DFT results

We ran harmonic transition-state theory on r2SCAN+rVV10//rev-vdW-DF2 on CH3CH2CH2C(a) → CH3CH2CHC(a) + H(a) on the Ru(10-15) facet (remark: the same calculation in rev-vdW-DF2 missed its lab check on barriers) and found that its log10 of the forward rate coefficient in s⁻¹ at 200 °C is 9.3, its log10 of the forward rate coefficient in s⁻¹ at 300 °C is 9.9, its log10 of the forward rate coefficient in s⁻¹ at 400 °C is 10.4 and its log₁₀(k_−1/s⁻¹), reverse step, per site with θ = 1 for each reacting adsorbate, T = 300 °C is 5.2.